First-principles data

1. a-HfSiO₄, reaction Hf-O + H2 → Hf-H + H-O of one molecule with one Hf-O bond, at one 2.07 Å bond picked as typical, with the attacked Hf bonded to 6 O, and the leaving O to 1 Si and 2 Hf at angles of 100° and 141° to the bond, in the product: r²SCAN+rVV10 (remark: a learned potential made the glass; other bonds change too; the attacked bond doesn't fully break) distance from the attacked Hf to the leaving O 2.20 Å, distance from the attacked Hf to the molecule's attacking H 1.98 Å, distance from the molecule's attacking H to the transferred H 3.24 Å, distance from the leaving O to the transferred H 0.98 Å
2. a-HfO₂, reaction Hf-O + HF → Hf-F + H-O of one molecule with one Hf-O bond, at one 2.25 Å bond picked as typical, with the attacked Hf bonded to 7 O, and the leaving O to 4 Hf at angles of 94°, 102° and 125° to the bond, in the product: r²SCAN+rVV10 (remark: a learned potential made the glass; other bonds change too; the molecule splits at another bond first) distance from the attacked Hf to the leaving O 2.96 Å, distance from the attacked Hf to the molecule's F 2.26 Å, distance from the molecule's F to the transferred H 3.58 Å, distance from the leaving O to the transferred H 1.03 Å
3. a-HfAl₂O₅, reaction Hf-O + HF → Hf-F + H-O of one molecule with one Hf-O bond, at one 2.12 Å bond picked for a low transition state, with the attacked Hf bonded to 6 O, and the leaving O to 2 Al and 1 Hf at angles of 100° and 106° to the bond, in the product: r²SCAN+rVV10 (remark: a learned potential made the glass; the molecule falls apart with no barrier; the attacked bond doesn't fully break) distance from the attacked Hf to the leaving O 2.50 Å, distance from the attacked Hf to the molecule's F 2.04 Å, distance from the molecule's F to the transferred H 1.68 Å, distance from the leaving O to the transferred H 0.99 Å